Q: What does r²SCAN+rVV10 give for the reaction N-H* + MoCl5 → N-MoCl4* + HCl at a full inhibitor layer of butanoic acid (bound by nPrCOOH + NH2* → C4H7O2* + NH3; 4.3 per nm²), less one molecule per cell, on amorphous Si3N4 with 4.3 NH2 and 4.3 NH per nm² (1.16 nm² cell) (remark: not checked against measurements; its edge-sharing tetrahedra may be unusually reactive; one patch of a glass that a learned potential made; the separated products may be too high; the slab has a lower form)?
A: The reaction energy (from the separated reactants to the separated products) is 0.85 eV.

Q: What does optB88-vdW//rev-vdW-DF2 give for Al(CH3)3F on Mo(321) (remark: the same calculation in rev-vdW-DF2 missed its lab check; a bond is so stretched that an adsorbate may be little more than its pieces)?
A: The formation energy (against Al(s), CH4(g), HF(g) and H2(g)) is -1.78 eV.

Task: estimate the r²SCAN ΔSCF on HSE06 geometries result for an O atom (bonded to 1 H at 0.99 Å, 2 Zn at 2.03 to 2.06 Å and 1 In at 2.23 Å; bonded to the added H; 3.0 Å into the amorphous InGaZnO4 from the interface) at interstitial H (charge +1; 2.2 Å into the amorphous InGaZnO4 from the interface) in a stack of amorphous InGaZnO4 with an amorphous Al2O3 overlayer (remark: atoms' shifts narrowly missed their lab check; one small model of the interface; includes a wider rearrangement of the stack).
Answer: core-level O 1s binding-energy shift (relative to the mean line inside the amorphous InGaZnO4 without the defect) 1.84 eV

Q: What does DD-RSH-CAM give for W at the Al position in YAG (Y3Al5O12) in #230 (at the 16a Wyckoff position with 6 O nearest neighbours, average distance 1.92 Å)?
A: The highest stable charge is 3 e.

Q: What does ωB97X-D3(BJ) give for gaseous ZrEtCl3 (name: trichloro(ethyl)zirconium)?
A: The Zr-C distance (center to ligand) is 2.166 Å, the Zr-Cl distance (center to ligand) is 2.333 Å, the C-Zr-Cl angle is 105 degrees, the smallest Cl-Zr-Cl angle is 113 degrees and the largest Cl-Zr-Cl angle is 114 degrees.

Task: estimate the r²SCAN-D4//ωB97X-D3(BJ) result for electron-impact ion-pair formation from gas-phase ZrClI giving ZrCl⁺ and I⁻ (remark: not checked against measurements).
Answer: thermochemical threshold energy at 0 K 7.49 eV

Q: What does r²SCAN ΔSCF on r²SCAN+rVV10 geometries give for a surface Ru atom (bonded to 9 Ru, and to F of the adsorbate; level with the adsorbate-free surface's top heavy atom) beside reacted ClF3 (split into ClF2 (on Ru) and F (on Ru)) on Ru(0001), with a full layer of H in fcc hollows (coverage 0.99 per nm²) (remark: its lab check passed, but had no case like this; other products may be lower)?
A: The core-level Ru 3d5/2 binding energy (from the Fermi level, calibrated to one measured line) is 280.15 eV, the core-level Ru 3d5/2 binding-energy shift (relative to the substrate's own line) is 0.15 eV, the initial-state part of the Ru 3d5/2 shift (relative to the substrate's own line) is 0.23 eV and the final-state (screening) part of the Ru 3d5/2 shift (relative to the substrate's own line) is -0.08 eV.

Q: What does ωB97X-D3(BJ) give for gaseous CuEt (name: ethylcopper)?
A: The Cu-C distance (center to ligand) is 1.916 Å.